Simulation summary

Crystal; System; Method; Remark; Result
an O vacancy in amorphous In-Ga oxide (In:Ga = 1:1); mean over sites, Fermi level at the conduction band minimum, against ½O2; r2SCAN; "a learned potential made the glass; not checked against measurements; some of its traps are shallow in r2SCAN, and may ionise in a larger cell"; formation energy (charge 0) 3.74 eV
CH3C(O)CHC(CH2)O adsorbed on Cu(111); -; optB88-vdW//rev-vdW-DF2; the same calculation in rev-vdW-DF2 missed its lab check; formation energy (against CH4(g), H2O(g) and H2(g)) 5.48 eV
CH3C(C)C(CH)CH3 adsorbed on Ru/Si-terminated CsCl-type RuSi(110); -; optB88-vdW//rev-vdW-DF2; the same calculation in rev-vdW-DF2 missed its lab check; formation energy (against CH4(g) and H2(g)) 6.00 eV
COOH adsorbate on a Ni/Si-terminated NiSi(010) slab (bulk axes b < a < c); -; optB88-vdW//rev-vdW-DF2; the same calculation in rev-vdW-DF2 missed its lab check; formation energy (against H2O(g), CH4(g) and H2(g)) 0.91 eV
Ti(CH3CH(CH3)O)2(NH2) adsorbed on N/Ti-terminated TiN(100); -; r2SCAN+rVV10//rev-vdW-DF2; the same calculation in rev-vdW-DF2 missed its lab check; formation energy (against Ti(s), CH4(g), H2O(g), NH3(g) and H2(g)) -0.64 eV
NiO(CH2CHCH2)/Ni(111) adsorption system; -; optB88-vdW//rev-vdW-DF2; the same calculation in rev-vdW-DF2 missed its lab check; formation energy (against Ni(s), CH4(g), H2O(g) and H2(g)) 2.75 eV
SiClOC(CH3)(CHC(CH3)(O)) adsorbed on Si-terminated MnP-type RhSi(011) (axes b < a < c); -; r2SCAN+rVV10//rev-vdW-DF2; the same calculation in rev-vdW-DF2 missed its lab check; formation energy (against CH4(g), H2O(g), SiH4(g), HCl(g) and H2(g)) 1.51 eV
adsorbed Al(C2H5)I on Al-terminated Al3Ta(110); -; r2SCAN+rVV10//rev-vdW-DF2; the same calculation in rev-vdW-DF2 missed its lab check; formation energy (against Al(s), CH4(g), HI(g) and H2(g)) -0.70 eV
adsorbed SiCl2CH3 on Si-terminated Mo3Si(110); -; r2SCAN+rVV10//rev-vdW-DF2; the same calculation in rev-vdW-DF2 missed its lab check; formation energy (against CH4(g), SiH4(g), HCl(g) and H2(g)) -2.66 eV
PO/Rh(211) adsorption system; -; optB88-vdW//rev-vdW-DF2; the same calculation in rev-vdW-DF2 missed its lab check; formation energy (against H2O(g), PH3(g) and H2(g)) -2.64 eV
RuO on N-precovered Ru(0001) (5.9 N/nm²); 1.02 nm² surface supercell; optB88-vdW//rev-vdW-DF2; the same calculation in rev-vdW-DF2 missed its lab check on clean surfaces; "formation energy (against Ru(s), H2O(g) and H2(g)) 1.27 eV; change in adsorption energy from the clean surface (positive if weaker) 0.18 eV"
cyclo[C(CH2CH3)CH2CH2CHCH] on Ni-terminated δ-Ni2Si(100) (axes b < a < c); -; optB88-vdW//rev-vdW-DF2; the same calculation in rev-vdW-DF2 missed its lab check; formation energy (against CH4(g) and H2(g)) 4.89 eV
F on O's site in amorphous In-Ga-Zn oxide (In:Ga:Zn = 1:2:1); at an O site originally bonded to Ga at 1.84 Å, Ga at 1.93 Å, In at 2.10 Å, Zn at 2.30 Å, Fermi level at the conduction band minimum, against ½F2 and ½O2; HSE06 (relaxed in HSE06); "a learned potential made the glass; not checked against measurements; one site in one model"; "formation energy (charge +1) -0.40 eV; formation energy (charge -1) 0.15 eV"
AlHCl/θ-CuAl2(001) (Al-terminated); -; RPBE//rev-vdW-DF2; the same calculation in rev-vdW-DF2 missed its lab check; formation energy (against Al(s) and HCl(g)) -1.46 eV
O_i in amorphous InGaZnO4 with a low mass density of 5.24 g/cm³; incorporated as peroxide when the defect charge is 0, one O forming bonds of 2.14 and 2.15 Å to In, the other of 2.04 Å to Zn and 2.28 Å to In, Fermi level at the CB minimum, chemical potential set by ½O2; DD-PBE0; "a learned potential made the glass; not checked against measurements, and a related check on crystals missed; one site in one model; includes a lasting rearrangement of the glass"; formation energy (charge -2) -2.50 eV
surface-bound SiH2OH on silicon-terminated tetragonal MoSi2(112); -; optB88-vdW//rev-vdW-DF2; the same calculation in rev-vdW-DF2 missed its lab check; formation energy (against H2O(g), SiH4(g) and H2(g)) -1.59 eV
SiClF2* on Si-terminated TiSi2(021) (C49 phase, cell with a < c < b); -; r2SCAN+rVV10//rev-vdW-DF2; the same calculation in rev-vdW-DF2 missed its lab check; formation energy (against HF(g), SiH4(g), HCl(g) and H2(g)) -4.33 eV
interstitial hydrogen close to the interface of amorphous Al2O3 with the (001) face of In2O3 in the bixbyite structure; 7.3 Å into the bixbyite In2O3 from interface 1, bonded to 1 O at charge +1, bonded to 2 In at charge -1, Fermi level at the VBM of bixbyite In2O3, against H2 molecules; HSE06; "one site in one model; its depth differs with its charge; not checked against measurements"; formation energy (charge +1) -2.80 eV
an N vacancy near the interface of Si3N4 on Si(111); 1.2 Å into the amorphous Si3N4 from interface 2, at a site bonded to 3 Si, Fermi level at the VBM of Si, against N2 molecules; HISS; "one site in one model; not checked against measurements"; "formation energy (charge +1) 3.99 eV; formation energy (charge 0) 4.73 eV; formation energy (charge -1) 6.03 eV"
interstitial F in amorphous In-Ga-Zn oxide (In:Ga:Zn = 2:1:3); at a site where it rests at charge -1 as a fluoride ion, with F bonded to Ga at 2.00 Å, Zn at 2.05 Å, In at 2.37 Å, Fermi level at the conduction band minimum, against ½F2; HSE06; "a learned potential made the glass; not checked against measurements; one site in one model"; formation energy (charge -1) -2.81 eV
an interstitial N2 molecule in amorphous In-Ga-Zn oxide (In:Ga:Zn = 2:1:2); at a site beside a void where it rests at charge 0 as an N2 molecule, with N bonded to In at 2.48 Å, and N bonded to Zn at 2.38 Å, Fermi level at the conduction band minimum, against N2 gas; DD-PBE0; "a learned potential made the glass; not checked against measurements; without dispersion; one site in one model; includes a lasting rearrangement of the glass"; formation energy (charge 0) 1.53 eV
C vacancy near the interface of SiO2 on 4H-SiC(11-20); 2.2 Å into the 4H-SiC from interface 2, at a site bonded to 4 Si, Fermi level at the VBM of 4H-SiC, against graphite; HSE06; "one site in one model; the defect moves or rebonds away from this site; not checked against measurements"; "formation energy (charge +2) 0.16 eV; formation energy (charge +1) 0.25 eV; formation energy (charge 0) 1.90 eV"
cyclo-C(CH3)CH2CH2CHCH/Al3Sc(111) (Al/Sc termination); -; optB88-vdW//rev-vdW-DF2; the same calculation in rev-vdW-DF2 missed its lab check; formation energy (against CH4(g) and H2(g)) 4.87 eV
Mo(NH2)(HI) adsorbed on Mo/N-terminated β-Mo2N(001); -; rev-vdW-DF2; this method missed its lab check; formation energy (against Mo(s), HI(g), NH3(g) and H2(g)) -0.45 eV
Al(dmap)I adsorbed on Al/Ni-terminated NiAl(110); dmap: 1-dimethylamino-2-propoxide; optB88-vdW//rev-vdW-DF2; the same calculation in rev-vdW-DF2 missed its lab check; formation energy (against Al(s), CH4(g), H2O(g), NH3(g), HI(g) and H2(g)) -0.33 eV
adsorbed Mo(CH3C(CH2)(CH3)N) fragment on the Si-terminated (110) facet of Mo5Si3; -; r2SCAN+rVV10//rev-vdW-DF2; the same calculation in rev-vdW-DF2 missed its lab check; formation energy (against Mo(s), CH4(g), NH3(g) and H2(g)) 3.66 eV
adsorbed CNH on Si-terminated NiSi2(111); -; rev-vdW-DF2; this method missed its lab check; formation energy (against CH4(g), NH3(g) and H2(g)) 2.61 eV
amorphous indium zinc oxide (In:Zn = 5:1 in atomic ratio) with interstitial oxygen; at a site where it rests at charge 0 as a peroxide ion, with O bonded to In at 2.13 Å, In at 2.21 Å, and O bonded to In at 2.14 Å, In at 2.33 Å, In at 2.63 Å, Fermi level at the conduction band minimum, against ½O2; DD-PBE0; "a learned potential made the glass; not checked against measurements, and a related check on crystals missed; one site in one model"; "formation energy (charge 0) 0.93 eV; formation energy (charge -2) -0.37 eV"
interstitial H near the interface of Si3N4 on the polar faces of Al0.25Ga0.75N; 1.2 Å into the Al0.25Ga0.75N from interface 1, the metal face, (0001), of Al0.25Ga0.75N against Si3N4, bonded to 1 N at charge +1, bonded to 2 Al + 1 Ga at charge -1, Fermi level at the VBM of Al0.25Ga0.75N, against H2 molecules; HSE06; "one site in one model; its depth differs with its charge; not checked against measurements"; formation energy (charge -1) 5.04 eV
Co(CH2CHCH)(CO)3* on Al/Co-terminated CoAl(110); -; optB88-vdW//rev-vdW-DF2; "the same calculation in rev-vdW-DF2 missed its lab check; the program warned about an electronic state; some starts fell apart, so it may be short-lived"; formation energy (against Co(s), CH4(g), H2O(g) and H2(g)) 5.91 eV
cyclo-CCHCHCHCH_ads at the Mo(110) surface; -; optB88-vdW//rev-vdW-DF2; the same calculation in rev-vdW-DF2 missed its lab check; formation energy (against CH4(g) and H2(g)) 4.01 eV
near-interface H interstitial at Al2O3 on GaN(0001); 4.6 Å into the amorphous Al2O3 from interface 2, the N face, (000-1), of GaN against Al2O3, bonded to 1 O at charge +1, bonded to 1 Al at charge -1, Fermi level at the VBM of GaN, against H2 molecules; HISS; "one site in one model; not checked against measurements"; "formation energy (charge 0) 2.50 eV; formation energy (charge -1) 4.04 eV"